Calculated properties

Formula  Functional  Remark  Mean Born charge of Al [e]  Mean Born charge of Ba [e]  Mean Born charge of O [e]  Mean Born charge of Si [e]
amorphous Si0.69Ba0.25Al0.06O1.72  r²SCAN+rVV10  a learned potential made the glass  2.61  2.57  -1.71  3.11